compound	space group	case	theory	remark	result
magnetoplumbite-type SrGa₁₂O₁₉	-	-	DFT-r2SCAN	-	net moment 0.00 μB per atom
Ta₈CoSi₃	P422	-	DFT-PBEsol	-	volume 15.7 Å³ per atom
KF(100) (Fm-3m)/SiGe(110) (F-43m) junction, fit 2	-	-	r2SCAN+rVV10 with HSE06 band edges	-	valence offset (film less substrate) -2.95 eV; conduction offset (film less substrate) 4.44 eV
HfS₂/WSeS bilayer	-	-	r2SCAN+rVV10 with HSE06 band edges	-	electron barrier from the lower sheet into the upper -0.863 eV
CsCl-type HfCo	-	-	DFT-r2SCAN	-	shear modulus 85 GPa; Young's modulus 216 GPa
YB₁₂(110) (Fm-3m)/PbS(110) (Fm-3m) stack	-	-	r2SCAN+rVV10	-	shortest distance across 1.86 Å; interface dipole 1.64 eV
KNdTe₂(0001) (R-3m)/KErTe₂(0001) (R-3m) stack, fit 3	-	-	r2SCAN+rVV10	-	work of separation 1.06 J/m²; shortest distance across 3.47 Å; interface dipole -0.0231 eV
rock-salt ThC	Fm-3m	partner: SrTiO3(001)	DFT-r2SCAN	-	work of adhesion to SrTiO3(001) by r2SCAN 3.10 J/m²
monolayer GaS on Nb2CS2	-	-	r2SCAN+rVV10	-	unrelaxed work of separation 0.265 J/m²; spacing 3.37 Å; work function of the contact 5.65 eV; change of vacuum level on adding the sheet -0.144 eV
MgO(100) (Fm-3m)/CsF(100) (Fm-3m) stack, fit 2	-	-	r2SCAN+rVV10	-	work of separation 0.325 J/m²; shortest distance across 2.00 Å; interface dipole 1.07 eV
Pm-3m RbCaF3(100) on P-3m1 Ho2O2Se(0001)	-	-	r2SCAN+rVV10	-	work of separation 0.956 J/m²; shortest distance across 2.26 Å; interface dipole -1.97 eV
YCo₂Si₂	I4/mmm	partner: Mg(0001)	r2SCAN+rVV10	-	work of adhesion to Mg(0001) by r2SCAN+rVV10 1.89 J/m²; wetting ratio with Mg(0001) by r2SCAN+rVV10 1.34
β-Al0.5In0.25Ga1.25O3/β-Al1.5In0.25Ga0.25O3 on β-Al1.25In0.5Ga0.25O3(−201)	-	-	a dielectric-dependent hybrid + SOC	-	electron barrier from the first layer into the second 0.695 eV; calculated first layer's gap 5.12 eV; calculated second layer's gap 6.17 eV
CaI₂(0001) (P-3m1)/BaMg₂As₂(0001) (P-3m1) stack	-	-	r2SCAN+rVV10	-	work of separation 0.258 J/m²; shortest distance across 3.19 Å; interface dipole -0.796 eV
Mg₂NF(001) (I4₁/amd)/CsPbBr₃(010) (Pnma) junction	-	-	r2SCAN+rVV10 with HSE06 band edges	-	valence offset (film less substrate) 0.215 eV; conduction offset (film less substrate) 2.22 eV
Fm-3m Co2FeAl(100) on R-3m CuAlO2(01-12)	-	-	r2SCAN+rVV10	this method failed a lab check: work of separation	work of separation 1.73 J/m²
gamma′-TiNi₃	-	-	DFT-r2SCAN	-	shear modulus 107 GPa; Young's modulus 275 GPa
PbTi₀.₅Ge₀.₅O₃/CaHf₀.₂₅Sn₀.₇₅O₃ on LSAT(001)	-	-	a dielectric-dependent hybrid + SOC	-	hole barrier from the first layer into the second 1.60 eV; calculated first layer's gap 3.31 eV; calculated second layer's gap 6.00 eV
PtGe(011) (Pnma)/BeO(10-10) (P6₃mc) stack	-	-	r2SCAN+rVV10	-	shortest distance across 2.03 Å; interface dipole 0.762 eV
Fm-3m Pt(111) on P-3m1 MgBr2(0001)	-	-	r2SCAN+rVV10 with HSE06 band edges	this method failed a lab check: a barrier's change between two metals on one substrate	electron barrier 2.50 eV; hole barrier 2.96 eV
Pt₃Al/amorphous HfO₂ stack	-	-	r2SCAN with HSE06 band edges	a learned potential made the glass; doubtful	hole barrier 3.11 eV
GdTaO₄(001) (P2/c)/Cu₂ZnSnS₄(100) (I-4) stack	-	-	r2SCAN+rVV10	-	shortest distance across 1.94 Å
HfTe₂/monolayer PtS₂ contact	-	-	r2SCAN+rVV10	-	unrelaxed work of separation 0.244 J/m²; spacing 3.49 Å; work function of the contact 4.87 eV; change of vacuum level on adding the sheet 0.0983 eV
Hg₀.₅Zn₀.₅Se/GaAs on In₀.₂₅Ga₀.₇₅As(110)	-	-	HSE06 + SOC	this method failed a lab check: barrier for electrons	electron barrier from the first layer into the second 0.549 eV
Ta₃N	I4/mmm	-	DFT-r2SCAN	-	shear modulus 97 GPa; Young's modulus 260 GPa
Ti₂GaN MAX phase	-	-	DFT-r2SCAN	-	volume 12.9 Å³ per atom
ZnS(110) (F-43m)/CsICl₂(01-12) (R-3m) junction	-	-	r2SCAN+rVV10 with HSE06 band edges	-	valence offset (film less substrate) 0.729 eV; conduction offset (film less substrate) 0.927 eV
ZnTe(110) (F-43m)/AgGaS₂(101) (I-42d) stack	-	-	r2SCAN+rVV10	-	work of separation 0.595 J/m²; shortest distance across 2.32 Å; interface dipole -0.218 eV
film of Sb(0001) (R-3m) on NdCuS₂(001) (P2₁/c)	-	-	r2SCAN+rVV10 with HSE06 band edges	this method failed a lab check: a barrier's change between two metals on one substrate; 4f levels left out	electron barrier 0.585 eV; hole barrier 1.49 eV
CuRhO₂(10-14) (R-3m)/LuVO₄(100) (I4₁/amd) junction	-	-	r2SCAN+rVV10 with HSE06 band edges	-	valence offset (film less substrate) 2.09 eV; conduction offset (film less substrate) -0.0364 eV
NbP	P-6m2	partner: Cu(111), face: (0 0 1)	DFT-r2SCAN	-	work of adhesion to Cu(111) by r2SCAN 3.68 J/m²; wetting ratio with Cu(111) by r2SCAN 1.17
NaF(100) (Fm-3m)/Rb₂CaH₄(001) (I4/mmm) junction	-	-	r2SCAN+rVV10 with HSE06 band edges	-	valence offset (film less substrate) -3.31 eV; conduction offset (film less substrate) 1.10 eV